Calculated properties

PET-OMat-S (machine-learned potential) gives Ga3Sb3N4As2 in Cm (remark: without LO-TO splitting) an ω$_{max}$(Γ) of 620 1/cm.

rigid-ion Morse (force field) predicts that m-zirconia (+1.2% strain applied along the [100] axis) has an energy relative to the unstrained structure of 1.341 meV atom⁻¹ and a uniaxial stress σ (positive in tension) of 3.054 GPa.

GFN1-xTB (tight binding) predicts that W3MoS8 in P-6m2 (+0.5% uniaxial strain along [1-100]) has an energy relative to the unstrained structure of 0.242 meV atom⁻¹ and a uniaxial stress σ (positive in tension) of 0.892 GPa.

GGA-PBE gives Fe5Mo3 in Im-3m (+1.2% biaxial strain in the (111) plane) a D(E) averaged from about 0.2 eV below to about 0.2 eV above E$_{F}$ of 1.097 states/eV per atom, a spin polarisation of the electronic states near the Fermi level of 44.69 %, a max. atomic spin moment m$_{s}$ of 2.503 μB, an energy relative to the unstrained structure of 4.020 meV atom⁻¹ and an avg. in-plane stress (+ = tension) of 4.140 GPa.

r²SCAN gives CLaLuO in R3m (-3% strain applied along the [0001] axis) an energy relative to the unstrained structure of 8.053 meV atom⁻¹ and a uniaxial stress σ (positive in tension) of -4.897 GPa.

GGA-PBE predicts that Hg$_{4}$S$_{2}$SeTe in P3m1 (-3% equibiaxial strain in (11$\bar{2}$0), other strain components zero) has a calculated band gap of 0.00 eV.

GGA-PBE gives Cu$_{2}$Ge$_{2}$HfTi in Cmcm a formation energy per atom of -0.46 eV per atom.

GGA-PBE gives Ge$_{2}$Si$_{2}$Ti$_{3}$Zr in Pmm2 (16 GPa) a distance from zirconium to the furthest atom in its first coordination sphere of 2.863 Å and a volumetric change of -11.51 %.

GGA-PBE gives cubic lead titanate in Pm$\bar{3}$m (Pmmm prior to relaxation) (remark: doubtful: it includes the strain energy of another functional's geometry) a total energy with respect to the I4/m structure of 41.45 meV atom⁻¹.

SevenNet-0 (machine-learned potential) gives Au$_{5}$HgO$_{6}$Sb in P$\bar{3}$1c (remark: without LO-TO splitting) an ω$_{max}$(Γ) of 568 1/cm.

Stillinger-Weber (force field) gives ordered ZnS$_{0.875}$Se$_{0.125}$ in P3m1 ((0001) biaxial strain, ε = +1.5%) a cell volume per atom of 20.5 Å³/atom.

LAK predicts that PbSSeSn in P4/mmm (+2% uniaxial deformation along [110], cell otherwise fixed) has a calculated band gap of 0.19 eV.